DFT results

IrH(PF3)4/O2 thermal ALD process for Ir on Ir(111), doses: 10 Pa for 2 s then 100 Pa for 10 s, with 5 s purges
functional: a mean-field microkinetic model on rev-vdW-DF2 (worse than guessing on published processes)
remark: this model missed its lab check; etching; that may be false, as this functional puts deposition too far uphill; the outcome rests on a by-product's vapour pressure, which is very unsure; etching may be this functional's error
net Ir growth per cycle (400 °C): -4.6 atoms/nm²